First-principles data

## zincblende SiGe (space group #216), missing Si atom (VSi), an ordered alloy, charge -2, spin 1, about C3v symmetry
DD-PBE0 on HSE06 geometries results
remark: the ground state is unsure
N↑ − N↓ summed over all Ge atoms: 1.24 electrons
N↑ − N↓ summed over all Si atoms: 0.76 electrons

## α-quartz GeO₂, defect pair of a missing O atom and a missing O atom (VO–VO), charge -1, spin 1/2, about C2 symmetry
r2SCAN on HSE06 geometries results
N↑ − N↓ summed over all Ge atoms: 0.64 electrons
N↑ − N↓ summed over all O atoms: 0.36 electrons

## diamond cubic Si (space group Fd-3m), Ge on Si's site next to Zn on Si's site, charge -1, spin 1/2, about Cs symmetry
DD-PBE0 on HSE06 geometries results
remark: sensitive to the k-mesh
N↑ − N↓ summed over all Ge atoms: 0.26 electrons
N↑ − N↓ summed over all Si atoms: 0.62 electrons
N↑ − N↓ summed over all Zn atoms: 0.11 electrons